First-principles data

| crystal | space group | case | functional | frequency below which phonons contribute 50% of κL [cm^-1] | frequency below which phonons contribute 90% of κL [cm^-1] |
|---|---|---|---|---|---|
| Ca₂Si₅N₈ | Cc | at 300 K | r²SCAN | 80 | 407 |